First-principles data

[r²SCAN] Hf2OSe (R3m, No. 160): calculated band gap = 0.0 eV
[r²SCAN] gold (Fm-3m, No. 225), +2% strain applied along the [110] axis (remark: doubtful): energy relative to the unstrained cell = 1.432 meV/atom
[DFT-LDA] delafossite PdCoO2 (R-3m): volume = 10 Å³/atom
[rMS-RPBEl] Gd3ScO (gadolinium scandium oxide) (Pm-3m, No. 221), (001)-plane biaxial strain: -2.4% (remark: not the ground state): density of states within about 0.2 eV of the Fermi level = 0.864 states/eV per atom, spin polarisation near the Fermi level = -22.86 %, largest spin moment on one atom = 7.001 μB
[r²SCAN] Sr2PtAuN (P4/mmm): resistivity times mean free path, ρλ (along c) = 9.260 10⁻¹⁶ Ω m²
[BLYP] InGa3BBi5 (R3m): volume = 35 Å³/atom
[HSE] ordered Cd0.5Hg0.5S (P3m1, No. 156): lattice constant a = 4.181 Å, lattice constant c = 20.40 Å, density = 6.082 g/cm³, mean distance to the nearest neighbour = 2.555 Å
[PET-MAD-S 1.6 (machine-learned potential)] Al5B2P2N5 (R3m): volume = 11 Å³/atom
[DFT-LDA] AuAgBr6 (gold silver bromide) (P312, No. 149): shear modulus (Hill average) = 8.70 GPa, Young's modulus (Hill average) = 24.59 GPa, elastic constant C11 = 57.83 GPa, elastic constant C12 = 43.79 GPa, elastic constant C13 = 40.71 GPa, elastic constant C33 = 59.25 GPa
[GGA-PBEsol] ordered Zr1.5Ti0.5N2O (Cm, No. 8) (remark: doubtful: the cell and its end members may not have kept one structure): energy of mixing from Ti2N2O and Zr2N2O in the C2/m structure = -8.857 meV/atom
[PET-OMat-S+D3(BJ) (machine-learned potential)] GeAsSe (Pnna) (remark: without LO-TO splitting): top optical phonon = 314 cm-1
[PET-OMAD-S (machine-learned potential)] IrRhPt10 (I4/mmm), +1.5% biaxial strain in the (001) plane: energy relative to the unstrained cell = 4.856 meV/atom, mean in-plane stress, positive in tension = 3.344 GPa
[ωB97X] zinc-blende ZnS (F-43m), +1% biaxial strain in the (111) plane, other dimensions held: calculated band gap = 7.9 eV; vs experiment: unstrained ZnS (sphalerite, F-43m): band gap = 3.6 eV (at Γ)
[r²SCAN] NaLi2P (sodium lithium phosphide) (Fm-3m, No. 225): calculated band gap = 2.0 eV
[r2SCAN+D3(BJ)] CaCdAl8O14 (calcium cadmium aluminum oxide) (C2, No. 5), +1.5% strain applied along the [010] axis: calculated smallest direct gap = 3.988 eV
[GGA-PBEsol] Hf-Ti-Zn-Cu compound HfTiZnCu (P4mm, No. 99), in the unit cell of HfTiAuCu: resistivity from phonons at 300 K (in the basal plane) = 19.12 μΩ cm, resistivity from phonons at 300 K (along c) = 73.04 μΩ cm, electron-phonon coupling constant λ = 0.276, electrons' mean free path at 300 K = 6.916 nm